{"compound": "zinc-blende SiGe", "space_group": "F-43m", "system": "vacancy of Ge, an ordered alloy, charge -2, spin 1, about D2d symmetry, nucleus: Si with 4 Ge at 2.40 to 2.41 Å, 4.19 Å from the atom with the most spin, mean of 8 alike", "method": "r2SCAN on HSE06 geometries", "remark": "a lower, rearranged state exists; the state is in doubt", "atomic spin population (Voronoi partitioning) [electrons]": 0.018}
{"compound": "thermal ALD of Rh on Rh(111) from Rh(MeCp)(chd), then N2H4", "system": "doses: 10 Pa for 2 s then 100 Pa for 10 s, with 5 s purges, chd: 1,3-cyclohexadiene", "method": "a mean-field microkinetic model on optB88-vdW//rev-vdW-DF2 (worse than guessing on published processes)", "remark": "this model missed its lab check; the model has no sink for the precursor's carbon, so any that stays limits growth", "minimum ALD-window substrate temperature (50–400 °C scanned) [°C]": 350}
{"compound": "monoclinic hafnium(IV) oxide", "system": "substitutional Se on the O site (SeO), O site with Hf coordination number 3 and average bond distance 2.08 Å, supercell moment 1 μB for charge +3, 0 μB for charge +2", "method": "r2SCAN meta-GGA", "remark": "it has rearranged away from the named sites; one charge is never the lowest (negative U); such energies were too low in their lab check", "classical (Franck-Condon) emission energy for radiative electron capture at charge +3 [eV]": 3.04}
{"compound": "In-Ga-Zn oxide (amorphous, 5:1:6 metal atomic ratio)", "system": "O atom (bonded to 2 In and 1 Zn; 3.40 Å from the defect) at an O vacancy holding one H (charge +1; as H on metal; the missing O was bonded to 1 In, 1 Ga and 2 Zn; nearest metals Ga at 1.8 Å, Zn at 2.0 Å, In at 2.1 Å, Zn at 2.7 Å and Zn at 3.0 Å)", "method": "r2SCAN meta-GGA", "remark": "such values missed their lab check; a learned potential made the glass", "¹⁷O QCC (C_Q) [MHz]": 5.05, "asymmetry parameter of the nuclear quadrupole interaction": 0.69}
{"compound": "intermediate in the aqueous cleavage of the Si-O bond of SiH2(OH)-OSiH3 (a cluster model of hydrogen silsesquioxane) by water", "system": "3 further explicit waters, in pure water, associative path; at this point: adduct", "method": "ωB97M-V/SMD//B3LYP-D4", "Wiberg bond order between the central Si and the leaving O": 0.44, "q_IAO(central Si) [e]": 1.36, "IAO charge q(O) of the leaving atom [e]": -0.98}
{"compound": "gaseous Ti(C5Me5)Et3", "method": "PBE0-D3(BJ)", "shortest center-to-ligand Ti-C distance [Å]": 2.095, "maximum Ti-C distance between the central atom and its ligands [Å]": 2.383, "partial charge on the central Ti from IAO population analysis [e]": 1.34, "central-atom Ti charge from Bader charge analysis [e]": 1.88}
{"compound": "amorphous InGaZnO4 of low density (4.75 g/cm³)", "system": "Zn atom (bonded to 4 O at 1.91 to 2.11 Å), defect-free, quenched sample 2", "method": "LAK on r2SCAN geometries", "remark": "such values missed their lab check; a learned potential made the glass", "C_Q(⁶⁷Zn) [MHz]": 35.4}
{"compound": "alpha-quartz SiO2", "space_group": "P3221", "system": "B on Si's site next to P on Si's site, charge -1, spin 1/2, about C1 symmetry, nucleus: B with 4 O at 1.46 to 1.49 Å, part of the defect, 2.83 Å from the atom with the most spin", "method": "DD-PBE0 on HSE06 geometries", "remark": "this charge is never the stable one", "isotropic component of the boron-11 hyperfine interaction [MHz]": -5.54, "dipolar hyperfine coupling T of ¹¹B (A∥ = a_iso + 2T) [MHz]": 1.33, "CQ(¹¹B) [MHz]": 0.31, "atomic spin population (Voronoi partitioning) [electrons]": -0.001}
{"compound": "(001) silicon with HfO2 over a nitrogen-containing SiO2 interlayer", "system": "O atom (bonded to 2 Si at 1.65 to 1.66 Å with an angle of 142°; 1.7 Å from the defect's centre; 0.1 Å into the amorphous SiO2 from the Si/SiO2 interface at the channel's upper face) at a Si dangling bond (backed by two Si and one O) (charge 0; spin moment 1 μB; 0.4 Å into the Si from the Si/SiO2 interface at the channel's upper face) in a stack", "method": "PBEsol ΔSCF on HSE06 geometries", "remark": "atoms' shifts narrowly missed their lab check; one small model of the interface", "initial-state O 1s binding energy shift relative to the same atom in the defect-free structure [eV]": 0.11, "O 1s ΔBE, final-state part (with defect minus without, same atom) [eV]": -0.19}
{"compound": "gas-phase reaction SeCl(OSiMe3) → SeCl + OSiMe3", "method": "ωB97M(2)//PBE0-D3(BJ)", "remark": "not checked against measurements", "bond dissociation energy at 298 K (as an enthalpy) [kJ mol⁻¹]": 286.8}
{"compound": "transition state of the gas-phase abstraction Ir(EtCp)(chd) + OH → Ir(cyclo[C(CHCH3)CHCHCHCH])(chd) + H2O", "system": "doublet path; chd: 1,3-cyclohexadiene", "method": "ωB97X-D3(BJ)", "absolute frequency of the imaginary mode [cm⁻¹]": 615, "overall charge on the first reactant's atoms by Hirshfeld (stockholder) partitioning [e]": 0.12, "net unpaired spin population on the atoms from the first reactant": 0.32}
{"compound": "gas-phase dissociative ionization e⁻ + SiCl(NMe2)3 → SiCl(NMe2)2 + NMe2⁺ + 2 e⁻", "method": "B2GP-PLYP-D3(BJ)//ωB97X-D3(BJ)", "remark": "not checked against measurements; a ground state's spin is unsure; the ion is taken intact, though it has a lower isomer", "thermochemical threshold at 0 K [eV]": 13.00}